PET-OMat-S (machine-learned potential) predicts that anatase TiO2 (I41/amd) (-1% biaxial strain in the (110) plane) has a lowest ω_opt(Γ) (< 0 if imaginary) of 100.2 cm⁻¹.
PBEsol predicts that Li3N (P6/mmm) has a lowest ω_opt(Γ) (< 0 if imaginary) of -96.77 cm⁻¹.
rVV10 predicts that Au5HBr4 (I4/mmm) has a lowest ω_opt(Γ) (< 0 if imaginary) of -537.9 cm⁻¹.
PET-OMat-S (machine-learned potential) gives Al4AsSb2P (Pm) a lowest ω_opt(Γ) (< 0 if imaginary) of 35.30 cm⁻¹.
PET-OMat-S (machine-learned potential) gives wurtzite InP (P63mc) (uniaxial strain ε = +1.5% along [0001]) a lowest ω_opt(Γ) (< 0 if imaginary) of 54.34 cm⁻¹.
MACE-MPA-0 (machine-learned potential) gives Cs2SnI6 (Fm-3m) (-1% biaxial strain in the (110) plane) a lowest ω_opt(Γ) (< 0 if imaginary) of 11.45 cm⁻¹.
PET-OMat-S (machine-learned potential) gives NiCu4Al5 (C2/m) a lowest ω_opt(Γ) (< 0 if imaginary) of 95.54 cm⁻¹.
PET-OMat-S+D3(BJ) (machine-learned potential) predicts that GaAlBi2 (P-4m2) has a lowest ω_opt(Γ) (< 0 if imaginary) of 31.23 cm⁻¹.
MACE-MPA-0 (machine-learned potential) gives Ti3VO8 (P2/m) a lowest ω_opt(Γ) (< 0 if imaginary) of -101.7 cm⁻¹.
SevenNet-l3i5 (machine-learned potential) gives CaSc2ZrO6 (I-42m) a lowest ω_opt(Γ) (< 0 if imaginary) of -265.8 cm⁻¹.
r2SCAN gives Al4SbAs3 (P-43m) (+0.75% (001) biaxial strain) a lowest ω_opt(Γ) (< 0 if imaginary) of 91.50 cm⁻¹.
SevenNet-0 (machine-learned potential) predicts that a sheet of FeS has a lowest ω_opt(Γ) (< 0 if imaginary) of 159.6 cm⁻¹.
PET-OMAD-S (machine-learned potential) gives BiSb3SeTe5 (Imm2) a lowest ω_opt(Γ) (< 0 if imaginary) of 14.31 cm⁻¹.
PET-OMat-S (machine-learned potential) gives Li2VSe2 (P-4m2) a lowest ω_opt(Γ) (< 0 if imaginary) of 98.98 cm⁻¹.
MACE-MPA-0 (machine-learned potential) predicts that InAlPAs (P3m1) has a lowest ω_opt(Γ) (< 0 if imaginary) of 80.96 cm⁻¹.
PET-OMAD-S (machine-learned potential) predicts that Si3C5 (P-43m) has a lowest ω_opt(Γ) (< 0 if imaginary) of 421.8 cm⁻¹.